Simulation summary

compound	symmetry	system	functional	remark	result
HfZrS2Se2	P-3m1	+3% uniaxial strain along [1-100], other dimensions held	PBE+D3(BJ)	-	wavenumber of the lowest-lying optical phonon at the Brillouin zone centre (negative if imaginary) 26.58 cm-1
Ni₂SeO	P4/mmm	under 5 GPa pressure	LAK	doubtful	net magnetic moment μ 0.88 μB per atom
PbH₂	P4₁2₁2	-	DFT-PBEsol	-	directionally averaged hole effective mass (harmonic mean) 0.993 m_0
Cu₂InScO₄	P3̄m1	-	SevenNet-0 (machine-learned potential)	without LO-TO splitting	ω_max(Γ) 701 cm-1
ordered W₀.₅Mo₀.₅Te₂	P6̄m2	-	rev-vdW-DF2	-	bulk modulus K 40 GPa
CuInW₂O₈	P2	-	mBJ	doubtful	directionally averaged hole effective mass (harmonic mean) 2.775 m_0
In₄BrClI₂	Cm	under 1 GPa pressure	DFT (LDA)	-	volume per atom 29.8 Å3/atom
Sr2InMnO5F	Pmmm	-	HSEsol	not the ground state	largest atomic spin magnetic moment 2.600 Bohr magnetons
Tm₅Ni₆Cd₁₁	Cmmm	-	DFT-PBE	-	length of lattice vector a 14.79 Å; b lattice parameter 14.87 Å; cell parameter along the c axis 4.000 Å
ordered Ga₀.₁₂₅Al₀.₈₇₅N	Cm	-	CHGNet 0.3.0 (machine-learned potential)	-	volume per atom 10.7 Å3/atom
In3GaN4	P3m1	-	GFN1-xTB (tight binding)	-	volume per atom 16.1 Å3/atom
Cs₂GeCl₆	Fm3̄m	(001) biaxial strain, ε = -2.25%	DFT-PBEsol	without LO-TO splitting	ω_max(Γ) 298 cm-1